Calculations on Co substituting for Pd in B2 PdCu (Pm-3m) (1 in 16) with r2SCAN yield an average DOS within approximately ±0.4 eV of the Fermi level of 0.774 states/eV per atom, a DOS spin polarization near EF of -10.25 %, a net μ_spin per cell of 2.352 Bohr magnetons and a maximum local spin moment of 2.059 Bohr magnetons. Calculations on monoclinic Ta11Mo5 (Pm) with r2SCAN+SOC yield an average DOS within approximately ±0.4 eV of the Fermi level of 0.990 states/eV per atom. Calculations on hexagonal TiPo(11-20) surface (P63/mmc) (t_film = 3.7 Å) with TM yield an average DOS within approximately ±0.4 eV of the Fermi level of 2.062 states/eV per atom. Calculations on the neutral lanthanum vacancy (13-fold site) in monoclinic La3GeN (C2/m) (supercell size: 30 atoms) with r2SCAN+SOC yield an average DOS within approximately ±0.4 eV of the Fermi level of 0.618 states/eV per atom. With r2SCAN, we obtain for tetragonal Co2AlGe (P4/mmm) an average DOS within approximately ±0.4 eV of the Fermi level of 0.476 states/eV per atom. Calculations on Co substituting for Rh (site 2 of 2) in BaRh2Si2 (P21/c) (6.25% Co) with PBEsol yield an average DOS within approximately ±0.4 eV of the Fermi level of 0.346 states/eV per atom. With PBEsol, we obtain for a manganese dopant on a copper site in tetragonal IrCuAl6 (P4/mmm) (site fraction 1/4) an average DOS within approximately ±0.4 eV of the Fermi level of 0.415 states/eV per atom, a DOS spin polarization near EF of -5.82 % and a maximum local spin moment of 0.886 Bohr magnetons. With r2SCAN+SOC, we obtain for a lead dopant on a silicon site in D88 Zr5Si3 (Pb doping level: 5.56%) an average DOS within approximately ±0.4 eV of the Fermi level of 0.490 states/eV per atom. With r2SCAN, we obtain for the neutral indium vacancy (next to 6 Ag and 6 In) in trigonal Au3Ag7In2 (P3m1) (supercell size: 48 atoms) an average DOS within approximately ±0.4 eV of the Fermi level of 0.288 states/eV per atom. With vdW-DF3-opt2, we obtain for the neutral selenium vacancy (next to 3 Pt) in trigonal TaPtS2Se2 (P3m1) (supercell size: 24 atoms) an average DOS within approximately ±0.4 eV of the Fermi level of 0.393 states/eV per atom. With PBEsol, we obtain for MAX-phase Ti2GaN an average DOS within approximately ±0.4 eV of the Fermi level of 0.429 states/eV per atom. With HSE06, we obtain for a platinum dopant on a palladium site (next to 6 Cu and 8 Pd) in trigonal Pd7Cu4Ga (P-3m1) (site fraction 1/21) an average DOS within approximately ±0.4 eV of the Fermi level of 0.297 states/eV per atom. With r2SCAN, we obtain for monoclinic Y3Zn2Al7 (C2/m) an average DOS within approximately ±0.4 eV of the Fermi level of 0.333 states/eV per atom. With PBEsol, we obtain for a phosphorus dopant on a selenium site in hexagonal Zr5Pb3Se (P63/mcm) (site fraction 1/4) an average DOS within approximately ±0.4 eV of the Fermi level of 0.517 states/eV per atom. With LAK, we obtain for Au substituting for Ag in AgSnBi (F-43m) (12.5% Au) an average DOS within approximately ±0.4 eV of the Fermi level of 0.411 states/eV per atom. Calculations on orthorhombic NbTe5 (Cmcm) with r2SCAN+D3(BJ) yield an average DOS within approximately ±0.4 eV of the Fermi level of 0.455 states/eV per atom. Calculations on orthorhombic Ti2PtSiGe (Pmc21) with BLYP yield an average DOS within approximately ±0.4 eV of the Fermi level of 0.687 states/eV per atom. Calculations on tetragonal Pd12In3Sb (P4/mmm) with r2SCAN+SOC yield an average DOS within approximately ±0.4 eV of the Fermi level of 0.588 states/eV per atom. With HSE12s, we obtain for the neutral aluminum vacancy (site 2 of 3) in tetragonal Rh4PtAl5 (P4/mmm) (supercell size: 40 atoms) an average DOS within approximately ±0.4 eV of the Fermi level of 0.241 states/eV per atom. Calculations on hexagonal HfTiAsP (P63mc) with HISS yield an average DOS within approximately ±0.4 eV of the Fermi level of 0.233 states/eV per atom. Calculations on Pt2AuCu5 (I4/mmm) with PBEsol yield an average DOS within approximately ±0.4 eV of the Fermi level of 0.438 states/eV per atom. Calculations on HfGa2-type TiAl2 with MS1 yield an average DOS within approximately ±0.4 eV of the Fermi level of 0.421 states/eV per atom. Calculations on a sheet of TaW2SnS8 with GAM yield an average DOS within approximately ±0.4 eV of the Fermi level of 0.286 states/eV per atom. With vdW-DF-cx, we obtain for a zirconium dopant on a lanthanum site in tetragonal SrLaRh5As2 (P4/mmm) (site fraction 1/4) an average DOS within approximately ±0.4 eV of the Fermi level of 0.502 states/eV per atom. Calculations on the neutral gold self-interstitial in trigonal AuCu2Sn3 (P-3m1) (supercell size: 36 atoms) with HSE12 yield an average DOS within approximately ±0.4 eV of the Fermi level of 0.238 states/eV per atom. With r2SCAN, we obtain for Sn substituting for Ga in MnCu2Ga (P4/mmm) (1 in 8) an average DOS within approximately ±0.4 eV of the Fermi level of 0.366 states/eV per atom, a DOS spin polarization near EF of -4.19 %, a net μ_spin per cell of 0.266 Bohr magnetons and a maximum local spin moment of 3.700 Bohr magnetons. With LDA, we obtain for the neutral antimony vacancy in hexagonal CaCuSb (P63/mmc) (supercell size: 24 atoms) an average DOS within approximately ±0.4 eV of the Fermi level of 0.226 states/eV per atom. With r2SCAN, we obtain for a cobalt dopant on a platinum site in monoclinic Pt2Cu3 (C2/m) (site fraction 1/12) an average DOS within approximately ±0.4 eV of the Fermi level of 0.524 states/eV per atom, a DOS spin polarization near EF of -8.83 %, a net μ_spin per cell of 2.613 Bohr magnetons and a maximum local spin moment of 2.155 Bohr magnetons. With HSE06, we obtain for a gallium dopant on an aluminum site in tetragonal Ca2Cu4Zn3Al (P-4m2) (site fraction 1/4) (remark: doubtful: the cells may differ in a second way, such as a distortion that only some of them made, so their differences needn't come from the stated change) an average DOS within approximately ±0.4 eV of the Fermi level of 0.374 states/eV per atom. With BLYP, we obtain for monoclinic AgRhF5 (C2/c) an average DOS within approximately ±0.4 eV of the Fermi level of 0.674 states/eV per atom, a DOS spin polarization near EF of -35.76 % and a maximum local spin moment of 0.440 Bohr magnetons. With PBEsol, we obtain for trigonal Sc2Ru3Sn (P-3m1) an average DOS within approximately ±0.4 eV of the Fermi level of 0.772 states/eV per atom. Calculations on monoclinic Ti4Ta4W3 (C2/m) with PBEsol yield an average DOS within approximately ±0.4 eV of the Fermi level of 1.137 states/eV per atom, a G_VRH of 68.66 GPa, an E_VRH of 184.2 GPa, a polycrystalline Poisson's ratio ν (Hill average) of 0.342, a longitudinal sound speed in the polycrystalline material of 4.621 km/s and an isotropic aggregate VS of 2.266 km/s.